Compound & Case & Theory & Remark & Result \\
\hline
CO₂* decomposition into CO* and O* on iridium (111) precovered with 7.8 CO nm⁻² & A = 1.03 nm² & RPBE//rev-vdW-DF2 & not checked against measurements; the layer rearranges into a higher form than its reference, and a lower one may exist & reaction energy relative to isolated adsorbed species, without coadsorbate interactions 0.80 eV \\
*CH₃C(CH₂)CH₃ → *CH₃C(CH)CH₃ + *H on Mo₅Si₃(110) (Si-terminated) & - & r2SCAN+rVV10//rev-vdW-DF2 & not checked against measurements & reaction energy relative to isolated adsorbed species, without coadsorbate interactions 0.17 eV \\
CF₃C(O)CHC(CF)O* → CF₂C(O)CHC(CF)O* + F* on Al/Cu-terminated η2-CuAl(001) (axes b < c < a) & - & r2SCAN+rVV10//rev-vdW-DF2 & not checked against measurements & reaction energy relative to isolated adsorbed species, without coadsorbate interactions -1.55 eV \\
amorphous Ta2O5 & reaction Ta-O + HCl → Ta-Cl + H-O of one molecule with one Ta-O bond, at one 2.01 Å bond picked for a low transition state, with the attacked Ta bonded to 5 O, and the leaving O to 3 Ta at angles of 100° and 141° to the bond & r2SCAN+rVV10 & this method missed its lab check on reaction energies; a learned potential made the glass; the search is unsure in glasses with a metal; the attacked bond doesn't fully break & E(product) − E(empty glass) − E(free molecule) 0.08 eV \\
sp²-hybridized amorphous BN & reaction B-N + HBr → B-Br + H-N of one molecule with one B-N bond, mean from a sample of 3 typical bonds & rev-vdW-DF2 on r2SCAN+rVV10 geometries & the same calculation in r2SCAN+rVV10 missed its lab check on reaction energies; the glass is a bond-switching model; many such bonds gave no path; at some sites the attacked bond doesn't fully break & E(product) − E(empty glass) − E(free molecule) 1.32 eV \\
CH₃CH(CH₃)NCHCHNC(CH₃)CH₃* + O* → CH₃CH(CH₃)NCHCNC(CH₃)CH₃* + OH* on Ni(111) & - & optB88-vdW//rev-vdW-DF2 & not checked against measurements & reaction energy relative to isolated adsorbed species, without coadsorbate interactions 0.02 eV \\
dissociation of adsorbed HBr into Br and H on the mixed Mo/Si-terminated (110) surface of tetragonal MoSi₂ & - & RPBE//rev-vdW-DF2 & not checked against measurements & reaction energy relative to isolated adsorbed species, without coadsorbate interactions -1.19 eV \\
CHCHCHCHCCHCH(ads) → CHCHCCHCHCHC(ads) + H(ads) on the Rh(100) surface & - & RPBE//rev-vdW-DF2 & not checked against measurements & reaction energy relative to isolated adsorbed species, without coadsorbate interactions -0.08 eV \\
formation of MoP(PF₃)₃* and NH₃* from Mo(NH₃)P(PF₃)₃* on the Mo/N-terminated (001) facet of β-phase Mo₂N & - & optB88-vdW//rev-vdW-DF2 & this method puts whole depositions too far uphill; the program warned about an electronic state & reaction energy relative to isolated adsorbed species, without coadsorbate interactions -0.96 eV \\
*AlH₂Cl → *AlH₂ + *Cl on NiAl(100) (Al-terminated) & - & r2SCAN+rVV10//rev-vdW-DF2 & this method puts whole depositions too far uphill & reaction energy relative to isolated adsorbed species, without coadsorbate interactions -0.17 eV \\
reaction Zr(CH3NCH2)(N(CH3)2)* → Zr(N(CH3)2)* + CH3NCH2* on Al-terminated D023-ZrAl3(110) & - & optB88-vdW//rev-vdW-DF2 & this method puts whole depositions too far uphill & reaction energy relative to isolated adsorbed species, without coadsorbate interactions 0.91 eV \\
CF₄(ads) → CF₃(ads) + F(ads) on the Pt(111) surface & - & r2SCAN+rVV10//rev-vdW-DF2 & not checked against measurements & reaction energy relative to isolated adsorbed species, without coadsorbate interactions 0.27 eV \\